Simulation summary

At the optPBE-vdW level, a (001) slab of Sc5 Si2 Te2 (film thickness ~11 Å, plane indexed on the ordered lattice) shows a work function of 3.17 eV.

At the WC level, orthorhombic As1 In3 P2 (space group Pmm2) (remark: doubtful: it includes the strain energy of another functional's geometry) shows a formation energy of -0.21 eV/atom.

According to GGA-PBEsol, a gallium substitutional on iron (Ga$_{\mathrm{Fe}}$) (site 1 of 6) in hexagonal Co1 Fe11 (space group P-6m2) (2.27% Ga-doped) (remark: doubtful: the cells may be in different spin or electronic states, so their differences needn't come from the stated change) has a density of states within about 0.4 eV of the Fermi level of 1.213 states/eV per atom, a spin polarisation near the Fermi level of 3.97 %, a net spin moment of the cell of 9.201 μB and a largest spin moment on one atom of 1.486 μB.

At the r2SCAN+rVV10 level, the neutral barium vacancy (V$_{\mathrm{Ba}}$) in tetragonal As2 Ba1 Nb1 Ni1 (space group I-4m2) (supercell size: 25 atoms) shows a density of states within about 0.4 eV of the Fermi level of 0.552 states/eV per atom.

At the GGA-PBEsol level, monoclinic Au9 Mg2 (space group C2/m) shows a volume of 16.9 Å³/atom.

According to r2SCAN meta-GGA, orthorhombic Co1 Pt1 W1 (space group Imm2) has a volume of 13.6 Å³/atom.

According to HSE06 hybrid DFT, rhombohedral Ag1 Cu2 Sn3 (space group R-3c) has a formation energy of 0.05 eV/atom.

At the vdW-DF3-opt1 level, a (110)-oriented surface of tetragonal Ag1 Ru1 Sc1 Zr1 (space group P4mm) (slab thickness = 6.7 Å) (remark: doubtful: it includes the strain energy of another functional's geometry) shows a surface energy of 1.61 J/m2.